{"formula": "CuAuMnGeSe4", "sg": "I-4", "xc": "GGA-PBEsol", "compression modulus [GPa]": 64}
{"formula": "BaCu₂P₄", "sg": "Fddd, No. 70", "xc": "GGA-PBEsol", "lowest zone-center optical phonon frequency (negative if imaginary) [cm⁻¹]": 28.00}
{"formula": "RuPt₂AuAl₂", "sg": "P4̄m2, No. 115", "case": "using the RuPt₂CuAl₂ cell parameters", "xc": "GGA-PBEsol", "ρλ along the c-axis [10⁻¹⁶ Ω m²]": 43.25}
{"formula": "CuGeP₂", "sg": "I4̄2d, No. 122", "case": "biaxially strained by -1% in the (001) plane", "xc": "r²SCAN", "remark": "without LO-TO splitting", "highest optical phonon frequency at Γ [cm⁻¹]": 365}
{"formula": "vacancy-ordered double perovskite cesium hafnium bromide", "case": "using the Cs₂HfCl₆ cell parameters", "xc": "mTASK", "theoretical energy gap [eV]": 4.65}
{"formula": "AuCoP", "sg": "P4/nmm, No. 129", "xc": "HSE", "theoretical energy gap [eV]": 0.00}
{"formula": "Li₃Ag₂HgAt₆", "sg": "P31m, No. 157", "xc": "GGA-PBEsol", "E_f [eV/atom]": -0.63}
{"formula": "Nb₄InZnC₂", "sg": "P6̄m2, No. 187", "xc": "HISS", "theoretical energy gap [eV]": 0.00}
{"formula": "HfTaNbMo₃", "sg": "Cmm2, No. 35", "case": "using the TiTaNbMo₃ cell parameters", "xc": "HSE03", "electronic DOS in a window of about ±0.2 eV centered on the Fermi energy [states/eV per atom]": 0.737}
{"formula": "RhSn₂", "sg": "Fm3̄m, No. 225", "xc": "GGA-PBEsol", "lowest zone-center optical phonon frequency (negative if imaginary) [cm⁻¹]": 143.3, "λe-ph": 0.440, "electron MFP at room temperature [nm]": 9.245}
{"formula": "WSnS₂Te₂", "sg": "C2, No. 5", "xc": "LDA", "remark": "doubtful: it includes the strain energy of another functional's geometry", "E_f [eV/atom]": -0.08}
{"formula": "Rb₄H₂ClBr", "sg": "P2/m, No. 10", "case": "under 6 GPa", "xc": "HSE", "V/N [Å3/atom]": 25.5}
{"formula": "ScIrGa5", "sg": "P4/mmm", "xc": "PET-OMat-S (machine-learned potential)", "V/N [Å3/atom]": 17.5}
{"formula": "Ru₃Zn", "sg": "Pmmm, No. 47", "xc": "SevenNet-0 (machine-learned potential)", "E_f [eV/atom]": 0.09}
{"formula": "ordered Ta₁.₅Nb₀.₅Rh₂In", "sg": "Amm2, No. 38", "case": "biaxially strained by +1.6% in the (010) plane", "xc": "OFR2", "electronic DOS in a window of about ±0.2 eV centered on the Fermi energy [states/eV per atom]": 0.726}
{"formula": "ordered Mg₀.₇₅Cd₀.₂₅S", "sg": "Cmmm, No. 65", "xc": "PBEsol+D3", "E_f [eV/atom]": -1.34}
{"formula": "Au₂Al", "sg": "C2/m, No. 12", "measured": "Au2Al (phase not stated): band gap 0 eV (metallic, no gap)", "xc": "rVV10", "theoretical energy gap [eV]": 0.00}
{"formula": "YMnF₆", "sg": "Fm3̄m, No. 225", "xc": "GGA-PBEsol", "lowest zone-center optical phonon frequency (negative if imaginary) [cm⁻¹]": 12.68}
{"formula": "α-lead fluoride", "sg": "Pnma, No. 62", "measured": "formation enthalpy -664 kJ/mol (orthorhombic)", "xc": "GGA-PBEsol", "E_f [eV/atom]": -2.35}
{"formula": "RbO", "sg": "Cmce, No. 64", "xc": "r²SCAN", "static k value": 6.2}
{"formula": "ordered In₀.₅Ga₀.₅As₀.₇₅Sb₀.₂₅", "sg": "P3m1, No. 156", "case": "under 2 GPa", "xc": "r²SCAN", "lattice parameter a [Å]": 4.178, "c-axis lattice parameter [Å]": 13.93, "crystal density [g/cm^3]": 5.644, "nearest-neighbor distance averaged over all atoms [Å]": 2.529, "smallest first-neighbour distance of indium [Å]": 2.588, "distance from indium to the furthest atom in its first coordination sphere [Å]": 2.785}
{"formula": "Sc₂S₂Se", "sg": "Immm, No. 71", "xc": "rev-vdW-DF2", "elastic-constant Debye temperature TD [K]": 384.7}
{"formula": "MnCoPtAl", "sg": "F4̄3m, No. 216", "xc": "HSE", "V/N [Å3/atom]": 13.6}
{"formula": "Zr3Rh2AuAl3", "sg": "P-62m", "xc": "r²SCAN", "lattice parameter a [Å]": 7.264, "c-axis lattice parameter [Å]": 3.478, "crystal density [g/cm^3]": 7.914, "nearest-neighbor distance averaged over all atoms [Å]": 2.697}